First-principles data

## (001) tetragonal HfNb₁₄O₃₃ surface in P4̄m2
DFT (r2SCAN) results
surface formation energy: 1.0 J m⁻²

## Ag2MgGeTe4 in I-42m, temperature: 900, bands: hse06
Boltzmann transport with scattering in proportion to the density of states (r2SCAN's bands fitted to HSE06's, with spin-orbit coupling) results
undoped Seebeck coefficient at 900 K (scattering rate proportional to the DOS): -321 μV K⁻¹